Calculated properties

PBEsol ΔSCF on r2SCAN+rVV10 geometries run on pristine TiN(100), Cl atom (bonded to Si, and to Ti of the surface; one of 2 alike) of intact adsorbed SiMe2Cl2, surface concentration Γ = 0.86 nm⁻² (remark: not checked against measurements; partly dissociated, with a bond stretched by over 18%; at best metastable, as a reacted form is lower) finished: core-level Cl 2p3/2 binding-energy shift (relative to Cl bonded to Si in gaseous SiMe2Cl2, after adding the adsorbate-free surface's work function) = -3.68 eV